DFT results

Q: What does DFT-PBEsol give for Co2PdAu6 (C2/m)?
A: The theoretical VBM–CBM gap is 0.00 eV.

Q: What does DFT-HSE06 give for Sc4RhInGa2 (R-3m) (remark: doubtful: it includes the strain energy of another functional's geometry)?
A: The enthalpy of formation is -0.72 eV/atom.

Q: What does DFT-r2SCAN give for a neutral La vacancy in CaLa2SbN (P4/mmm) (30-atom cell)?
A: The D(E) averaged from about 0.4 eV below to about 0.4 eV above EF is 0.564 states/eV per atom.

Q: What does DFT-PBEsol give for Hf substituting for Zr in Zr2MoFe3 (R-3m) (1 in 12) (remark: doubtful: it relaxed to a cell whose proportions differ from the given one's by over 8%)?
A: The D(E) averaged from about 0.4 eV below to about 0.4 eV above EF is 1.006 states/eV per atom, the degree of spin polarisation around EF is -0.06 %, the total spin moment ms of the cell is 0.194 Bohr magnetons and the max. atomic spin moment ms is 1.148 Bohr magnetons.

Q: What does DFT-r2SCAN give for a (110)-oriented surface of Mg5NiZn4 (P4/mmm) (d_slab = 4.5 Å)?
A: The mean NN distance is 2.695 Å.

Q: What does DFT (LDA) give for Bi2In2Sb2Te9 (C2/m) (remark: doubtful: it includes the strain energy of another functional's geometry)?
A: The enthalpy of formation is -0.19 eV/atom.

Task: estimate the MACE-MPA-0 (machine-learned potential) result for Ta2MnFe (P4/mmm).
Answer: shear modulus (VRH average) 99.82 GPa, VRH Young's modulus 263.3 GPa, c11 386.0 GPa, c12 164.2 GPa, c13 169.6 GPa and c33 400.4 GPa

Q: What does MS1 give for the (001) surface of Ba5As2 (C2/c) (12.9 Å film) (remark: doubtful: it includes the strain energy of another functional's geometry)?
A: The γ_surf is 0.40 J/m2.

Task: estimate the DFT-r2SCAN result for a (100)-oriented surface of Pd2In3 (P4/mbm) (d_slab = 3.6 Å).
Answer: γ_surf 0.97 J/m2

Q: What does DFT-PBEsol give for fluorine incorporated on the oxygen sublattice (next to 2 Hf and 1 Nb) in HfNbO4 (P-42_1m) (1 of 16 replaced)?
A: The D(E) averaged from about 0.4 eV below to about 0.4 eV above EF is 0.503 states/eV per atom.

Q: What does DFT-PBEsol give for VFeMo6B8 (Cm)?
A: The ρ is 8.147 g cm⁻³, the mean NN distance is 2.035 Å, the lattice constant a is 8.894 Å, the b-axis length is 6.047 Å, the unit cell dimension c is 7.259 Å and the lattice angle β of the conventional cell is 126.6 °.

Q: What does DFT-r2SCAN give for indium incorporated on the aluminum sublattice in Ni2Cu3Al3 (P-62m) (1 of 9 replaced)?
A: The D(E) averaged from about 0.4 eV below to about 0.4 eV above EF is 0.289 states/eV per atom.